Calculated properties

α-cristobalite SiO2(101) with 4.9 single silanols per nm², reaction BuSH → SBu* + H* (by S-H scission, opening one of the surface's Si-O bonds; BuSH = butanethiol), 1.63 nm² cell, gas at 10 Pa / transition-state theory on rev-vdW-DF2//r2SCAN+rVV10 (remark: this method missed its lab check on sticking probabilities; with estimated vibrations) / log10[k(250 °C)/s⁻¹] for the adsorbed precursor state reacting: -4.6